Simulation summary

Formula	Case	Functional	Remark	Binding energy Eb of the oxygen 1s level with respect to the vacuum level of the surface without adsorbates (calibrated to one measured line) [eV]	Oxygen 1s core-electron binding energy shift (ΔCEBE) from the same level in the substrate [eV]	Final-state relaxation term in BE(O 1s) − BE(substrate O 1s) [eV]
(101) face of alpha-cristobalite SiO2 carrying 4.9 hydroxyls per square nanometre as single silanols	surface O atom (bonded to H and Si, and to Fe of the adsorbate; level with the adsorbate-free surface's top heavy atom) beside the adsorbed product of the step O-Fe(C5H5)* + HCOOH → O-Fe(O2CH)* + CpH (earlier: FeCp2 binds at O-H and loses Cp as CpH), adsorption density 0.61 nm⁻²	r2SCAN ΔSCF on r2SCAN+rVV10 geometries	its lab check passed, but had no case like this; the product may have lower forms; less sure, as electrons probably drifted into a level that the hole pulls down	539.52	1.55	0.24